First-principles data

1. cubic TaN (Fm-3m), shear plane (110), shear direction [1-10], remaining stresses zero: GGA-PBEsol (remark: in r2SCAN the structure is unstable, or nearly so, even before it's strained) shear force per unit deformed area at 1.4% shear strain 4.61 GPa, shear force per unit deformed area at 3.5% shear strain 10.7 GPa, shear force per unit deformed area at 7% shear strain 18.0 GPa, shear force per unit deformed area at 10.5% shear strain 22.5 GPa, shear force per unit deformed area at 14% shear strain 24.3 GPa, shear force per unit deformed area at 16% shear strain 24.5 GPa